We ran DFT-PBE on cubic Sr1 Tl1 (space group Pm3̄m) and found that its density of states N(E) averaged over approximately EF ± 0.2 eV is 0.565 states/eV per atom and its Fermi velocity averaged over the Fermi surface is 7.796 10⁵ m/s.
When tetragonal Al6 Cu2 Rh1 (space group I4/mmm) (at 3 GPa) is calculated with DFT-PBE, the density of states N(E) averaged over approximately EF ± 0.2 eV is 0.331 states/eV per atom.
When hexagonal Al1 Sc3 (space group P6₃/mmc) is calculated with DFT-PBE, the density of states N(E) averaged over approximately EF ± 0.2 eV is 1.559 states/eV per atom.
We ran LAK on orthorhombic Au1 S1 Sb1 Se1 (space group Amm2) (at 1 GPa) and found that its density of states N(E) averaged over approximately EF ± 0.2 eV is 0.202 states/eV per atom and its Fermi velocity averaged over the Fermi surface is 9.125 10⁵ m/s.